## BaCaPtAl [R3m]
SCAN results
density of states within about 0.2 eV of the Fermi energy: 0.947 states/eV per atom
mean carrier speed at the Fermi energy: 3.433 10⁵ m/s

## BeSiB [F-43m], with the lattice vectors of BeAlB
DFT-PBEsol results
density of states within about 0.2 eV of the Fermi energy: 0.363 states/eV per atom
mean carrier speed at the Fermi energy: 9.686 10⁵ m/s
directionally averaged bare plasma frequency: 9.841 eV
ρ × λ (directional average): 5.363 10⁻¹⁶ Ω m²

## Hf2BTe [R-3m]
SCAN results
density of states within about 0.2 eV of the Fermi energy: 0.396 states/eV per atom
mean carrier speed at the Fermi energy: 5.401 10⁵ m/s

## Ir2PtNi [I-4m2], under biaxial strain of +1.5% in the (001) plane, other dimensions fixed
DFT-PBEsol results
density of states within about 0.2 eV of the Fermi energy: 1.214 states/eV per atom
mean carrier speed at the Fermi energy: 3.292 10⁵ m/s
E(ε) − E(0): 13.34 meV/atom
average of the two in-plane principal stresses (tension taken as positive): 10.06 GPa

## Ta2Se3 [P21/m], +2.4% biaxial strain parallel to (100)
LDA (VWN) results
density of states within about 0.2 eV of the Fermi energy: 0.467 states/eV per atom

## TaNbAl4 [F-43m], with the lattice vectors of ZrNbAl4
OFR2 results
density of states within about 0.2 eV of the Fermi energy: 0.700 states/eV per atom

## Pt2Cu [C2/c]
OFR2 results
density of states within about 0.2 eV of the Fermi energy: 1.120 states/eV per atom

## SrRu2S4O2 [C2], under biaxial strain of +2% in the (001) plane, other dimensions fixed
DFT-PBEsol results
density of states within about 0.2 eV of the Fermi energy: 0.451 states/eV per atom
E(ε) − E(0): 9.422 meV/atom
average of the two in-plane principal stresses (tension taken as positive): 3.999 GPa

## ScZn2Sb [I4/mmm]
DFT-PBEsol results
density of states within about 0.2 eV of the Fermi energy: 0.600 states/eV per atom
mean carrier speed at the Fermi energy: 5.767 10⁵ m/s
directionally averaged bare plasma frequency: 5.744 eV
in-plane Drude plasma frequency: 5.476 eV
Drude plasma energy ħω_p along the c axis: 6.246 eV
ρ × λ (directional average): 9.674 10⁻¹⁶ Ω m²

## molybdenum hemicarbide [P-3m1]
OFR2 results
density of states within about 0.2 eV of the Fermi energy: 0.497 states/eV per atom
mean carrier speed at the Fermi energy: 6.125 10⁵ m/s

## ScPtAg2 [P4/mmm], at 10 GPa
PBEsol+SOC results
density of states within about 0.2 eV of the Fermi energy: 0.658 states/eV per atom

## Sn2SiGe3 [P3m1]
DFT-r2SCAN results
density of states within about 0.2 eV of the Fermi energy: 0.033 states/eV per atom

## LaZnAl3 [I-4m2], with the lattice vectors of LaZnGa3
DFT-HSE06 results
density of states within about 0.2 eV of the Fermi energy: 0.191 states/eV per atom

## TaPd5 [C2/m]
DFT-r2SCAN results
density of states within about 0.2 eV of the Fermi energy: 0.452 states/eV per atom

## Hf2AuCu [P4/mmm]
WC results
density of states within about 0.2 eV of the Fermi energy: 1.121 states/eV per atom
mean carrier speed at the Fermi energy: 2.698 10⁵ m/s

## Pd3B [P6322]
optB88-vdW results
density of states within about 0.2 eV of the Fermi energy: 0.345 states/eV per atom

## NbTiCN [P-6m2]
WC results
density of states within about 0.2 eV of the Fermi energy: 0.469 states/eV per atom

## Pt3Ag2Cu [P-3m1]
OFR2 results
density of states within about 0.2 eV of the Fermi energy: 0.406 states/eV per atom

## SrRhIrGe2 [I-4m2]
vdW-DF-cx results
density of states within about 0.2 eV of the Fermi energy: 0.280 states/eV per atom

## Sc3AlC [Cmmm]
DFT-r2SCAN results
density of states within about 0.2 eV of the Fermi energy: 0.549 states/eV per atom

## SnSi7 [P3m1], -1.6% axial strain in the [1-100] direction
vdW-DF3-opt1 results
density of states within about 0.2 eV of the Fermi energy: 0.093 states/eV per atom

## Ti4TaMo3Al2 [P4mm]
DFT-HSE06 results
density of states within about 0.2 eV of the Fermi energy: 0.566 states/eV per atom

## eta-Hf3N2
DFT-PBEsol results
density of states within about 0.2 eV of the Fermi energy: 0.344 states/eV per atom
directionally averaged bare plasma frequency: 3.203 eV
in-plane Drude plasma frequency: 2.849 eV
Drude plasma energy ħω_p along the c axis: 3.813 eV
ρ × λ (directional average): 21.51 10⁻¹⁶ Ω m²
ρλ figure of merit for basal-plane transport: 24.96 10⁻¹⁶ Ω m²

## Hf4CuZnN2 [P-6m2]
DFT-r2SCAN results
density of states within about 0.2 eV of the Fermi energy: 0.561 states/eV per atom